Computed values

compound	space group	case	functional	substitution energy E$_{sub}$ [eV]
Nb$_{3}$GaC$_{2}$	P6$_{3}$/mmc, hexagonal	Sc$_\text{Nb}$ defect (3-fold site), 1-in-24 replacement	r2SCAN	-0.4